Calculated properties

Calculations on MgSi16O32 (P2/m) with r2SCAN yield a r2SCAN electronic dielectric constant of 2.23.

Calculations on a neutral Hg monovacancy in MgHg<sub>2</sub>Te<sub>3</sub> (Cc) (Hg-rich conditions) with r2SCAN+rVV10 yield a formation energy E<sub>f</sub> of 1.74 eV.

Calculations on Sr<sub>3</sub>Ag<sub>4</sub>Sn<sub>4</sub> (Immm) with r2SCAN yield a magnetic moment per atom of 0.00 Bohr magnetons per atom.

With r2SCAN, we obtain for AcAlO<sub>3</sub> (Pm-3m) a formation energy from the elements of -3.60 eV atom⁻¹.

Calculations on KBiO<sub>2</sub> (C2/c) with HSE06 yield a formation energy from the elements of -1.32 eV atom⁻¹.

With r2SCAN, we obtain for La3YO6 (Ia-3) a density of 5.71 g/cc, a signed distance to the hull of all other phases (positive above) of 23 meV/atom and a cohesive energy of the solid of 7.00 eV atom⁻¹.

Calculations on Mg<sub>3</sub>PdCu (P2<sub>1</sub>3) with r2SCAN+rVV10 yield a density of 4.81 g/cc, a signed distance to the hull of all other phases (positive above) of 88 meV/atom, a cohesive energy of the solid of 3.06 eV atom⁻¹ and a density of states at the Fermi level of 0.44 per eV per atom.

Calculations on PrNi<sub>2</sub>Ge<sub>2</sub>(116) (I4/mmm) (ISPIN = 1) with r2SCAN yield a work function φ of 3.82 eV.

Calculations on the (10-1) surface of CaTi4N6 (C2/m) with r2SCAN yield an E<sub>vac</sub> − E<sub>VBM</sub> of 3.95 eV.

With HSE06, we obtain for La<sub>8</sub>Sc<sub>7</sub>RhO<sub>24</sub> (P-1) a theoretical energy gap of 4.04 eV.

With r2SCAN+U, we obtain for NaFeSnO<sub>4</sub>(010) (Pmc2<sub>1</sub>) an E<sub>vac</sub> − E<sub>VBM</sub> of 6.07 eV.

Calculations on LuMg<sub>2</sub>Cr<sub>3</sub>S<sub>8</sub> (R-3m) with r2SCAN yield a largest local moment of 2.80 μ_B, a saturation magnetization of 0.00 T and an energetic preference for ferromagnetism over the lowest-lying alternative ordering of -3 meV per magnetic atom.